First-principles data

## InGaZnO4 [P2/m], Hf on In's site next to Zn on Ga's site, with its cations ordered, in its lowest form at each charge
HSEsol results
remark: not checked against measurements
relaxation volume (charge state +1, electron reservoir at the VBM): 3.5 Å^3
relaxation volume ΔV_rel of the +1 charge state, Fermi energy at the conduction band edge: 7.2 Å^3

## stack of two identically oriented SnS2 monolayers arranged as AbC AbC, sites lettered from the bottom, anions in capitals
r2SCAN+rVV10 results
remark: not checked against measurements
valence band maximum at 0.32 of the way from Γ to M relative to the upper vacuum level: -7.088 eV
layer-projected weight of the valence band maximum (VBM) on layer 1 from the bottom: 50 %
layer-projected weight of the valence band maximum (VBM) on layer 2 from the bottom: 50 %
vacuum-aligned CBM at M (top-side vacuum reference): -5.193 eV
layer 1 character of the conduction-band minimum (bottom layer = 1): 50 %
layer 2 character of the conduction-band minimum (bottom layer = 1): 50 %

## iridium (Ir) [Fm-3m], (401) facet, unreconstructed, vicinal to (100)
r2SCAN+rVV10 on rescaled PBEsol geometries results
remark: not checked against measurements
vacuum work function: 5.36 eV
measured: Ir (fcc, Fm-3m): work function = 5.27 eV (298 K)

## a-InGaZnO (In:Ga:Zn = 4:2:3), Ga atom (bonded to 4 O; 3.42 Å from the defect) at interstitial H (charge -1; as H on metal; nearest metals In at 2.0 Å, In at 2.0 Å, In at 2.3 Å, Zn at 3.0 Å and Zn at 3.0 Å)
DFT-r2SCAN results
remark: such values missed their lab check; a learned potential made the glass; usually not the lowest form at this charge; includes a lasting rearrangement of the glass
quadrupole interaction constant C_Q of the ⁷¹Ga nucleus: 20.6 MHz
quadrupole asymmetry parameter η: 0.49